Relaxed structures from a DFT study of vanadium on Zr's site in free-standing monolayer ZrNCl (β)

They can include metastable forms and reference structures, such as a clean host or a free molecule. Learned potentials proposed many of the starting structures, and made any amorphous part.

A slab (Cl54N54VZr53, net moment 1 μB), relaxed in HSE06:
162
Lattice="16.2183 9.3637 0 -16.2183 9.3637 0 0 0 22" pbc="T T F"
Cl -3.617 2.096 7.899
Cl 0.007 2.104 7.864
Cl 3.604 2.081 7.914
Cl -9.003 5.2 7.93
Cl -5.404 5.208 7.932
Cl -1.8 5.214 7.921
Cl 1.806 5.19 7.934
Cl 5.397 5.191 7.944
Cl 8.999 5.196 7.936
Cl -14.392 8.317 7.864
Cl -10.821 8.333 7.934
Cl -7.215 8.329 7.939
Cl -3.609 8.33 7.935
Cl 0.002 8.331 7.93
Cl 3.605 8.316 7.939
Cl 7.205 8.316 7.938
Cl 10.807 8.321 7.922
Cl 14.402 8.315 7.865
Cl -9.024 11.442 7.944
Cl -5.414 11.446 7.938
Cl -1.806 11.449 7.932
Cl 1.807 11.444 7.932
Cl 5.409 11.437 7.935
Cl 9.011 11.439 7.932
Cl 0.006 14.548 7.899
Cl -3.608 14.563 7.922
Cl 3.614 14.562 7.921
Zr 1.793 1.036 9.649
Zr -1.814 1.054 9.652
Zr 3.59 4.15 9.746
Zr -7.201 4.158 9.732
Zr -3.598 4.165 9.728
Zr -0.001 4.164 9.708
Zr 7.197 4.155 9.742
Zr -12.613 7.281 9.708
Zr -9.007 7.281 9.733
Zr -5.404 7.285 9.738
Zr -1.802 7.292 9.728
Zr 1.801 7.287 9.734
Zr 5.401 7.276 9.743
Zr 9.008 7.278 9.732
Zr 12.618 7.285 9.701
Zr -10.83 10.398 9.746
Zr -7.217 10.404 9.743
Zr -3.607 10.412 9.737
Zr 0 10.413 9.732
Zr 3.607 10.405 9.738
Zr 7.213 10.398 9.737
Zr 10.819 10.401 9.728
Zr -5.412 13.526 9.732
Zr -1.802 13.533 9.729
Zr 1.807 13.53 9.728
Zr 5.413 13.521 9.728
Zr 0.006 16.631 9.652
N 16.209 9.359 10.041
N -1.795 3.116 10.149
N 12.636 9.372 10.148
N -1.783 15.622 10.149
N 1.8 15.616 10.15
N -5.397 3.118 10.171
N 1.79 3.076 10.177
N 5.388 3.111 10.19
N -10.81 6.241 10.167
N -7.204 6.241 10.179
N -3.6 6.242 10.177
N -0.001 6.245 10.167
N 3.597 6.23 10.187
N 7.203 6.235 10.185
N 10.816 6.245 10.168
N -12.659 9.377 10.177
N -9.025 9.364 10.187
N -5.41 9.367 10.185
N -1.803 9.374 10.177
N 1.802 9.369 10.18
N 5.407 9.359 10.185
N 9.019 9.359 10.178
N -7.217 12.485 10.185
N -3.603 12.495 10.179
N 0.001 12.496 10.172
N 3.606 12.489 10.178
N 7.216 12.479 10.177
N -1.674 0.984 11.806
N 0.002 4.169 11.848
N -12.607 7.281 11.848
N 12.625 7.289 11.844
N 0.015 16.788 11.807
N 1.621 0.936 11.854
N -3.579 4.146 11.874
N 3.564 4.14 11.89
N -7.194 4.154 11.88
N 7.188 4.15 11.889
N -9.007 7.276 11.88
N -5.399 7.281 11.886
N -1.8 7.294 11.875
N 1.797 7.29 11.88
N 5.398 7.275 11.89
N 9.01 7.275 11.879
V -16.19 9.378 11.949
N -10.851 10.381 11.89
N -7.219 10.402 11.89
N -3.605 10.417 11.885
N 0 10.42 11.88
N 3.605 10.411 11.886
N 7.218 10.397 11.885
N 10.845 10.391 11.873
N -5.413 13.53 11.879
N 5.416 13.523 11.875
N -1.798 13.561 11.873
N 1.801 13.556 11.875
Zr -5.383 3.109 12.319
Zr -1.76 3.08 12.313
Zr 1.74 3.094 12.333
Zr 5.378 3.105 12.334
Zr -7.2 6.236 12.329
Zr -3.592 6.233 12.326
Zr 3.589 6.232 12.334
Zr 7.203 6.236 12.333
Zr 10.819 6.247 12.319
Zr -0.004 6.25 12.321
Zr -12.669 9.324 12.333
Zr -9.027 9.356 12.334
Zr -5.407 9.366 12.333
Zr -1.802 9.376 12.327
Zr 1.8 9.374 12.329
Zr 5.408 9.362 12.333
Zr 9.032 9.358 12.326
Zr 12.684 9.353 12.306
Zr -7.217 12.484 12.333
Zr -3.598 12.507 12.327
Zr 0.001 12.512 12.32
Zr 3.602 12.5 12.327
Zr 7.219 12.479 12.327
Zr 5.411 15.599 12.321
Zr -1.778 15.672 12.307
Zr 1.789 15.664 12.314
Cl 3.52 2.033 14.091
Cl -3.547 2.051 14.087
Cl -0.011 2.209 14.135
Cl -5.388 5.189 14.123
Cl -1.796 5.211 14.107
Cl 1.787 5.206 14.115
Cl 5.382 5.183 14.13
Cl 9.004 5.199 14.126
Cl -10.816 8.309 14.115
Cl -7.21 8.318 14.129
Cl -3.599 8.328 14.125
Cl -0.002 8.334 14.124
Cl 3.598 8.325 14.129
Cl 7.212 8.316 14.128
Cl 10.831 8.317 14.107
Cl 14.395 8.311 14.08
Cl -9.039 11.434 14.13
Cl 5.413 11.446 14.125
Cl 9.035 11.435 14.122
Cl -5.41 11.452 14.128
Cl -1.798 11.471 14.122
Cl 1.799 11.467 14.123
Cl -3.6 14.586 14.107
Cl 0.002 14.632 14.087
Cl 3.615 14.566 14.107
Cl 7.217 14.559 14.124
Cl 1.909 17.613 14.136

A slab (Cl54N54VZr53, net moment 1 μB), relaxed in HSE06:
162
Lattice="16.2183 9.3637 0 -16.2183 9.3637 0 0 0 22" pbc="T T F"
Cl -3.617 2.096 7.898
Cl 0.007 2.105 7.864
Cl 3.603 2.081 7.916
Cl -9.003 5.2 7.93
Cl -5.404 5.207 7.931
Cl -1.8 5.213 7.92
Cl 1.806 5.19 7.935
Cl 5.396 5.191 7.945
Cl 8.999 5.196 7.936
Cl -14.393 8.319 7.865
Cl -10.821 8.333 7.935
Cl -7.215 8.329 7.939
Cl -3.609 8.33 7.934
Cl 0.002 8.331 7.93
Cl 3.605 8.315 7.939
Cl 7.205 8.315 7.938
Cl 10.808 8.322 7.921
Cl 14.403 8.316 7.863
Cl -9.025 11.442 7.945
Cl -5.415 11.446 7.938
Cl -1.806 11.448 7.931
Cl 1.808 11.443 7.931
Cl 5.41 11.437 7.934
Cl 9.012 11.439 7.931
Cl 0.007 14.547 7.898
Cl -3.608 14.563 7.921
Cl 3.615 14.562 7.92
Zr 1.792 1.035 9.651
Zr -1.813 1.054 9.65
Zr 3.589 4.15 9.748
Zr -7.201 4.158 9.731
Zr -3.598 4.165 9.727
Zr -0.002 4.164 9.708
Zr 7.197 4.155 9.743
Zr -12.613 7.281 9.708
Zr -9.007 7.28 9.734
Zr -5.404 7.285 9.738
Zr -1.803 7.292 9.727
Zr 1.801 7.287 9.734
Zr 5.401 7.276 9.743
Zr 9.008 7.278 9.732
Zr 12.618 7.285 9.7
Zr -10.83 10.398 9.748
Zr -7.217 10.404 9.743
Zr -3.608 10.412 9.737
Zr 0 10.413 9.731
Zr 3.607 10.405 9.737
Zr 7.213 10.397 9.737
Zr 10.819 10.401 9.727
Zr -5.412 13.526 9.732
Zr -1.802 13.533 9.727
Zr 1.807 13.529 9.727
Zr 5.414 13.521 9.727
Zr 0.006 16.63 9.651
N 16.209 9.359 10.042
N -1.795 3.116 10.149
N 12.637 9.373 10.147
N -1.784 15.621 10.146
N 1.801 15.615 10.148
N -5.396 3.117 10.171
N 1.79 3.076 10.179
N 5.387 3.111 10.191
N -10.811 6.24 10.168
N -7.204 6.241 10.179
N -3.6 6.242 10.177
N -0.001 6.245 10.168
N 3.597 6.23 10.187
N 7.204 6.235 10.185
N 10.816 6.245 10.167
N -12.66 9.377 10.179
N -9.025 9.364 10.187
N -5.41 9.367 10.185
N -1.804 9.374 10.176
N 1.802 9.369 10.179
N 5.407 9.359 10.185
N 9.019 9.359 10.178
N -7.217 12.485 10.185
N -3.604 12.495 10.178
N 0.001 12.495 10.17
N 3.606 12.489 10.177
N 7.216 12.479 10.176
N -1.673 0.984 11.805
N 0.001 4.169 11.849
N -12.608 7.281 11.849
N 12.625 7.29 11.843
N 0.015 16.785 11.804
N 1.619 0.936 11.856
N -3.579 4.146 11.874
N 3.564 4.14 11.892
N -7.194 4.154 11.879
N 7.188 4.15 11.89
N -9.007 7.275 11.881
N -5.4 7.281 11.885
N -1.8 7.294 11.875
N 1.797 7.29 11.88
N 5.398 7.275 11.891
N 9.011 7.275 11.879
N -10.852 10.38 11.892
N -7.219 10.401 11.891
N -3.606 10.417 11.884
N 0 10.42 11.879
N 3.606 10.411 11.885
N 7.219 10.397 11.884
N 10.846 10.391 11.872
N -5.413 13.53 11.879
N 5.417 13.522 11.875
N -1.797 13.561 11.871
N 1.801 13.555 11.873
V 0.025 0.017 11.951
Zr -5.383 3.109 12.319
Zr -1.76 3.082 12.313
Zr 1.739 3.094 12.335
Zr 5.378 3.105 12.335
Zr -7.2 6.236 12.329
Zr -3.593 6.233 12.326
Zr 3.589 6.232 12.334
Zr 7.204 6.236 12.334
Zr 10.821 6.247 12.319
Zr -0.005 6.251 12.321
Zr -12.669 9.323 12.335
Zr -9.027 9.356 12.334
Zr -5.406 9.366 12.333
Zr -1.802 9.377 12.326
Zr 1.8 9.375 12.329
Zr 5.408 9.363 12.333
Zr 9.033 9.358 12.326
Zr 12.684 9.353 12.305
Zr -7.216 12.484 12.334
Zr -3.597 12.507 12.326
Zr 0.001 12.512 12.318
Zr 3.601 12.5 12.326
Zr 7.219 12.479 12.326
Zr 5.41 15.598 12.321
Zr -1.776 15.673 12.304
Zr 1.787 15.663 12.313
Cl -3.546 2.05 14.086
Cl 3.52 2.033 14.093
Cl -0.013 2.21 14.137
Cl -5.388 5.188 14.123
Cl -1.797 5.212 14.107
Cl 1.786 5.207 14.116
Cl 5.382 5.183 14.131
Cl 9.006 5.2 14.126
Cl -10.817 8.308 14.116
Cl -7.21 8.317 14.129
Cl -3.599 8.329 14.125
Cl -0.002 8.335 14.124
Cl 3.598 8.325 14.129
Cl 7.214 8.317 14.128
Cl 10.834 8.317 14.106
Cl 14.406 8.318 14.072
Cl -9.039 11.434 14.131
Cl 5.413 11.446 14.125
Cl 9.036 11.435 14.122
Cl -5.41 11.453 14.127
Cl -1.798 11.472 14.122
Cl 1.799 11.467 14.122
Cl -3.598 14.588 14.106
Cl 0.002 14.631 14.086
Cl 3.615 14.565 14.107
Cl 7.217 14.558 14.124
Cl 1.906 17.612 14.136

A slab (Cl54N54VZr53, charge -1, net moment 2 μB), relaxed in HSE06:
162
Lattice="16.2183 9.3637 0 -16.2183 9.3637 0 0 0 22" pbc="T T F"
Cl -3.616 2.088 7.898
Cl 0 2.098 7.882
Cl 3.616 2.088 7.898
Cl -9.002 5.197 7.907
Cl -5.407 5.207 7.908
Cl -1.806 5.22 7.898
Cl 1.805 5.22 7.898
Cl 5.407 5.207 7.908
Cl 9.001 5.197 7.906
Cl -14.401 8.314 7.882
Cl -10.795 8.317 7.898
Cl -7.203 8.323 7.91
Cl -3.606 8.328 7.91
Cl 0 8.333 7.907
Cl 3.606 8.328 7.91
Cl 7.203 8.323 7.91
Cl 10.795 8.318 7.898
Cl 14.401 8.315 7.882
Cl -9.006 11.443 7.908
Cl -5.409 11.441 7.91
Cl -1.806 11.442 7.908
Cl 1.806 11.442 7.908
Cl 5.409 11.441 7.91
Cl 9.006 11.443 7.908
Cl -3.618 14.554 7.898
Cl 0 14.552 7.898
Cl 3.617 14.554 7.898
Zr -1.784 1.03 9.706
Zr 1.783 1.03 9.706
Zr -7.203 4.159 9.718
Zr -3.596 4.156 9.714
Zr 0 4.163 9.701
Zr 3.595 4.156 9.713
Zr 7.203 4.159 9.717
Zr -12.613 7.282 9.701
Zr -9.009 7.281 9.716
Zr -5.403 7.281 9.72
Zr -1.801 7.285 9.716
Zr 1.801 7.285 9.716
Zr 5.402 7.281 9.72
Zr 9.009 7.281 9.716
Zr 12.613 7.282 9.701
Zr -10.822 10.399 9.713
Zr -7.212 10.402 9.72
Zr -3.604 10.408 9.721
Zr 0 10.41 9.718
Zr 3.604 10.408 9.721
Zr 7.212 10.402 9.72
Zr 10.822 10.4 9.714
Zr -5.409 13.525 9.716
Zr -1.802 13.536 9.714
Zr 1.801 13.536 9.714
Zr 5.408 13.525 9.716
Zr 0 16.668 9.706
N 0 0 10.116
N -1.795 3.126 10.14
N 1.795 3.126 10.139
N -12.614 9.355 10.139
N 12.613 9.355 10.14
N -1.81 15.61 10.14
N 1.81 15.61 10.14
N -5.404 3.12 10.155
N 5.404 3.12 10.155
N -10.805 6.238 10.154
N -7.205 6.241 10.161
N -3.601 6.242 10.159
N 3.601 6.242 10.159
N 7.204 6.241 10.161
N 10.805 6.238 10.153
N 0 6.251 10.154
N -9.013 9.362 10.159
N -5.406 9.364 10.164
N -1.803 9.368 10.161
N 1.803 9.368 10.161
N 5.406 9.364 10.164
N 9.012 9.362 10.159
N -7.211 12.483 10.161
N -3.605 12.488 10.159
N 0 12.487 10.155
N 3.605 12.488 10.159
N 7.211 12.483 10.161
N -1.777 1.026 11.828
N 1.776 1.026 11.828
N 0 4.165 11.85
N -12.612 7.281 11.85
N 12.611 7.281 11.85
N 0 16.676 11.828
N -7.204 4.159 11.867
N -3.597 4.153 11.861
N 3.596 4.153 11.861
N 7.204 4.159 11.867
N -9.009 7.281 11.866
N -5.402 7.28 11.87
N -1.801 7.285 11.866
N 1.801 7.285 11.866
N 5.402 7.281 11.869
N 9.009 7.281 11.866
N -10.824 10.402 11.861
N -7.212 10.402 11.87
N -3.604 10.409 11.87
N 0 10.409 11.867
N 3.604 10.409 11.87
N 7.212 10.402 11.87
N 10.824 10.402 11.861
N -5.408 13.525 11.866
N -1.798 13.537 11.861
N 1.798 13.537 11.861
N 5.408 13.525 11.866
V 0 0 12.22
Zr -5.393 3.113 12.306
Zr -1.778 3.079 12.293
Zr 1.777 3.079 12.293
Zr 5.392 3.114 12.305
Zr -10.821 6.248 12.307
Zr -7.207 6.24 12.311
Zr -3.596 6.23 12.31
Zr 0 6.233 12.307
Zr 3.596 6.23 12.309
Zr 7.206 6.24 12.311
Zr 10.821 6.248 12.307
Zr -12.663 9.364 12.293
Zr -9.026 9.363 12.309
Zr -5.406 9.364 12.313
Zr -1.801 9.366 12.311
Zr 1.801 9.366 12.311
Zr 5.406 9.364 12.313
Zr 9.025 9.363 12.31
Zr 12.663 9.364 12.293
Zr -7.211 12.485 12.311
Zr -3.597 12.498 12.31
Zr 0 12.501 12.306
Zr 3.597 12.498 12.31
Zr 7.211 12.485 12.311
Zr -1.778 15.648 12.293
Zr 1.778 15.648 12.293
Cl -3.593 2.074 14.105
Cl 0 2.054 14.057
Cl 3.593 2.074 14.104
Cl -9.007 5.2 14.117
Cl -5.401 5.198 14.117
Cl -1.797 5.203 14.111
Cl 1.797 5.203 14.111
Cl 5.401 5.198 14.117
Cl 9.006 5.2 14.117
Cl -14.44 8.337 14.057
Cl -10.814 8.319 14.111
Cl -7.208 8.322 14.118
Cl -3.603 8.325 14.118
Cl 0 8.328 14.117
Cl 3.602 8.324 14.118
Cl 7.208 8.321 14.118
Cl 10.814 8.319 14.111
Cl 14.438 8.336 14.057
Cl -9.016 11.442 14.117
Cl -5.408 11.445 14.118
Cl 5.408 11.445 14.118
Cl 9.016 11.442 14.117
Cl -1.802 11.451 14.117
Cl 1.801 11.451 14.117
Cl -3.607 14.57 14.111
Cl 0 14.579 14.105
Cl 3.607 14.57 14.111

A slab (Cl54N54VZr53, charge +1), relaxed in rev-vdW-DF2:
162
Lattice="16.242 9.3773 0 -16.242 9.3773 0 0 0 22" pbc="T T F"
Cl 0 2.112 7.832
Cl -14.413 8.321 7.832
Cl 14.413 8.321 7.832
Cl -3.619 2.089 7.887
Cl 3.618 2.089 7.886
Cl -9.016 5.206 7.929
Cl -5.404 5.202 7.935
Cl -1.806 5.196 7.926
Cl 1.806 5.196 7.926
Cl 5.404 5.202 7.935
Cl 9.016 5.206 7.929
Cl -10.839 8.343 7.927
Cl -7.219 8.334 7.935
Cl -3.608 8.335 7.935
Cl 0 8.344 7.929
Cl 3.608 8.335 7.935
Cl 7.219 8.335 7.935
Cl 10.839 8.343 7.927
Cl -9.035 11.456 7.935
Cl -5.414 11.462 7.935
Cl -1.804 11.474 7.935
Cl 1.804 11.474 7.935
Cl 5.414 11.462 7.935
Cl 9.035 11.456 7.935
Cl -3.597 14.593 7.927
Cl 0 14.576 7.886
Cl 3.597 14.593 7.926
Zr -1.842 1.063 9.592
Zr 1.842 1.063 9.592
Zr 0 16.628 9.592
Zr -7.208 4.161 9.732
Zr -3.603 4.168 9.735
Zr 0 4.169 9.696
Zr 3.603 4.168 9.735
Zr 7.208 4.162 9.732
Zr -12.631 7.293 9.696
Zr -9.016 7.288 9.726
Zr -5.409 7.292 9.736
Zr -1.803 7.303 9.726
Zr 1.804 7.303 9.726
Zr 5.409 7.292 9.735
Zr 9.016 7.288 9.726
Zr 12.631 7.293 9.696
Zr -10.831 10.413 9.735
Zr -7.223 10.415 9.735
Zr -3.611 10.424 9.735
Zr 0 10.432 9.732
Zr 3.611 10.425 9.735
Zr 7.222 10.415 9.735
Zr 10.831 10.413 9.735
Zr -5.423 13.541 9.726
Zr 5.423 13.541 9.726
Zr -1.808 13.551 9.735
Zr 1.808 13.551 9.735
N 0 0 9.948
N -5.394 3.114 10.186
N -1.797 3.078 10.168
N 1.797 3.078 10.168
N 5.394 3.114 10.186
N -7.211 6.244 10.185
N -3.601 6.243 10.187
N 0 6.246 10.168
N 3.601 6.243 10.187
N 7.211 6.244 10.185
N -10.833 6.254 10.168
N 10.833 6.254 10.168
N -12.679 9.395 10.168
N -9.035 9.374 10.187
N -5.414 9.377 10.191
N -1.802 9.387 10.185
N 1.802 9.387 10.185
N 5.414 9.377 10.191
N 9.035 9.374 10.187
N 12.678 9.395 10.168
N -7.229 12.5 10.185
N -3.606 12.515 10.187
N 0 12.526 10.186
N 3.606 12.515 10.187
N 7.229 12.5 10.185
N -1.767 15.66 10.168
N 1.767 15.659 10.168
V 0 0 11.754
N -1.592 0.92 11.832
N 1.592 0.919 11.832
N 0 16.916 11.832
N -3.563 4.144 11.899
N 3.562 4.144 11.899
N -7.194 4.153 11.899
N 0 4.173 11.852
N 7.193 4.153 11.899
N -12.628 7.291 11.852
N -9.016 7.282 11.891
N -5.403 7.287 11.904
N -1.798 7.305 11.891
N 1.798 7.305 11.891
N 5.403 7.288 11.903
N 9.016 7.282 11.891
N 12.629 7.291 11.852
N -10.872 10.391 11.899
N -7.23 10.412 11.904
N -3.61 10.432 11.903
N 0 10.448 11.899
N 3.61 10.432 11.903
N 7.23 10.412 11.904
N 10.872 10.39 11.899
N -5.428 13.545 11.891
N 5.428 13.545 11.891
N -1.807 13.598 11.898
N 1.807 13.598 11.898
Zr -10.816 6.244 12.342
Zr 10.816 6.244 12.342
Zr 0 6.266 12.342
Zr -5.383 3.108 12.351
Zr -1.742 3.097 12.351
Zr 1.743 3.097 12.351
Zr 5.383 3.108 12.351
Zr -7.205 6.242 12.355
Zr -3.593 6.244 12.355
Zr 3.593 6.244 12.355
Zr 7.205 6.242 12.355
Zr -12.689 9.338 12.351
Zr 12.689 9.338 12.351
Zr -9.038 9.367 12.355
Zr -5.414 9.377 12.359
Zr -1.803 9.394 12.355
Zr 1.803 9.394 12.355
Zr 5.414 9.377 12.359
Zr 9.038 9.367 12.355
Zr -7.234 12.497 12.355
Zr -3.611 12.521 12.355
Zr 0 12.538 12.351
Zr 3.611 12.521 12.355
Zr 7.234 12.497 12.355
Zr -1.81 15.697 12.351
Zr 1.81 15.697 12.351
Cl -3.508 2.026 14.101
Cl 3.508 2.025 14.101
Cl -9.012 5.203 14.146
Cl -5.383 5.186 14.148
Cl -1.788 5.211 14.128
Cl 1.789 5.21 14.128
Cl 5.383 5.185 14.148
Cl 9.012 5.203 14.146
Cl -10.835 8.321 14.128
Cl 0 8.349 14.146
Cl 10.836 8.321 14.128
Cl -9.06 11.446 14.148
Cl 9.06 11.446 14.148
Cl -1.799 11.5 14.148
Cl 1.799 11.5 14.148
Cl -3.618 14.601 14.128
Cl 3.618 14.601 14.128
Cl 0 14.704 14.101
Cl 0 2.245 14.168
Cl -14.298 8.255 14.168
Cl -7.221 8.326 14.15
Cl -3.6 8.338 14.15
Cl 3.6 8.338 14.15
Cl 7.221 8.326 14.15
Cl 14.299 8.256 14.168
Cl -5.421 11.468 14.15
Cl 5.421 11.468 14.15

A slab (Cl54N54VZr53, net moment 1 μB), relaxed in rev-vdW-DF2:
162
Lattice="16.242 9.3773 0 -16.242 9.3773 0 0 0 22" pbc="T T F"
Cl 0.004 2.112 7.848
Cl -14.41 8.324 7.847
Cl 14.418 8.325 7.85
Cl -3.62 2.097 7.888
Cl 3.612 2.085 7.894
Cl -9.015 5.207 7.917
Cl -5.411 5.214 7.92
Cl -1.804 5.22 7.908
Cl 1.81 5.201 7.918
Cl 5.405 5.201 7.928
Cl 9.012 5.203 7.921
Cl -10.832 8.344 7.918
Cl -7.223 8.339 7.925
Cl -3.613 8.342 7.922
Cl 0.002 8.344 7.917
Cl 3.61 8.33 7.925
Cl 7.215 8.329 7.924
Cl 10.822 8.334 7.909
Cl -9.036 11.458 7.928
Cl -5.421 11.461 7.924
Cl -1.807 11.466 7.92
Cl 1.81 11.462 7.92
Cl 5.417 11.455 7.922
Cl 9.026 11.456 7.92
Cl -3.613 14.582 7.909
Cl 0.006 14.571 7.887
Cl 3.619 14.583 7.909
Zr 1.802 1.04 9.628
Zr -1.819 1.057 9.645
Zr 0.006 16.651 9.645
Zr -7.21 4.163 9.725
Zr -3.602 4.171 9.723
Zr 0 4.17 9.699
Zr 3.597 4.159 9.735
Zr 7.209 4.162 9.732
Zr -12.631 7.292 9.699
Zr -9.019 7.29 9.725
Zr -5.411 7.295 9.73
Zr -1.805 7.302 9.721
Zr 1.804 7.299 9.725
Zr 5.409 7.288 9.734
Zr 9.02 7.289 9.724
Zr 12.634 7.294 9.694
Zr -10.842 10.413 9.735
Zr -7.226 10.418 9.734
Zr -3.612 10.427 9.73
Zr 0.001 10.429 9.725
Zr 3.612 10.421 9.731
Zr 7.224 10.414 9.73
Zr 10.835 10.414 9.723
Zr -5.42 13.545 9.724
Zr 1.811 13.55 9.723
Zr 5.422 13.541 9.721
Zr -1.806 13.554 9.723
N 16.229 9.369 10.013
N 12.656 9.382 10.148
N -1.788 15.647 10.148
N -5.402 3.121 10.17
N -1.795 3.12 10.15
N 1.796 3.08 10.17
N 5.397 3.116 10.184
N -10.827 6.25 10.166
N -7.214 6.249 10.178
N 3.603 6.24 10.183
N 7.213 6.245 10.182
N -3.604 6.251 10.177
N -0.001 6.253 10.165
N 10.829 6.252 10.166
N -12.676 9.392 10.17
N -9.036 9.377 10.183
N -5.417 9.38 10.184
N -1.805 9.387 10.176
N 1.805 9.383 10.178
N 5.415 9.373 10.184
N 9.032 9.373 10.177
N -7.227 12.502 10.182
N -3.609 12.512 10.177
N 0.002 12.516 10.171
N 3.611 12.507 10.177
N 7.227 12.498 10.176
N 1.805 15.64 10.151
N -1.67 0.976 11.827
N 0.01 16.821 11.828
N 1.629 0.94 11.853
N 3.57 4.146 11.899
N -7.203 4.159 11.893
N -3.582 4.153 11.888
N 0.004 4.173 11.86
N 7.198 4.156 11.9
N -12.626 7.294 11.86
N -9.019 7.286 11.892
N -5.407 7.291 11.899
N -1.801 7.303 11.889
N 1.8 7.3 11.892
N 5.405 7.286 11.902
N 9.021 7.285 11.892
N 12.64 7.298 11.858
V -16.217 9.389 11.929
N -10.867 10.396 11.899
N -7.229 10.415 11.902
N -3.61 10.431 11.898
N 0 10.437 11.893
N 3.611 10.427 11.899
N 7.228 10.413 11.898
N 10.86 10.404 11.887
N -5.422 13.547 11.892
N 5.424 13.543 11.889
N -1.802 13.58 11.887
N 1.806 13.577 11.889
Zr -5.389 3.112 12.338
Zr -1.762 3.083 12.331
Zr 1.746 3.096 12.346
Zr 5.387 3.11 12.349
Zr -7.21 6.244 12.348
Zr -3.597 6.241 12.346
Zr -0.003 6.258 12.339
Zr 10.834 6.255 12.338
Zr -12.688 9.342 12.346
Zr -1.804 9.39 12.346
Zr 1.803 9.389 12.348
Zr 9.044 9.372 12.346
Zr 12.701 9.365 12.327
Zr -3.604 12.524 12.346
Zr 0.001 12.532 12.339
Zr 3.607 12.519 12.346
Zr 7.23 12.498 12.346
Zr 5.418 15.623 12.339
Zr -1.782 15.694 12.328
Zr 1.79 15.687 12.332
Zr 3.595 6.241 12.351
Zr 7.213 6.245 12.351
Zr -9.039 9.37 12.351
Zr -5.414 9.379 12.352
Zr 5.416 9.376 12.352
Zr -7.227 12.501 12.351
Cl 3.529 2.036 14.114
Cl -3.55 2.053 14.111
Cl -0.007 2.187 14.146
Cl -9.015 5.204 14.148
Cl -5.395 5.196 14.148
Cl -1.795 5.213 14.131
Cl 1.79 5.21 14.138
Cl 9.017 5.206 14.15
Cl -10.835 8.323 14.138
Cl -0.001 8.345 14.148
Cl 10.843 8.329 14.131
Cl 14.397 8.312 14.117
Cl -1.8 11.487 14.148
Cl 1.802 11.485 14.149
Cl 9.048 11.452 14.147
Cl -3.607 14.604 14.132
Cl 3.617 14.594 14.131
Cl 0.002 14.654 14.111
Cl 1.892 17.655 14.147
Cl 5.39 5.19 14.153
Cl -7.221 8.33 14.153
Cl -3.603 8.339 14.151
Cl 3.603 8.336 14.153
Cl 7.222 8.328 14.152
Cl -9.052 11.45 14.153
Cl -5.418 11.468 14.152
Cl 5.42 11.465 14.151
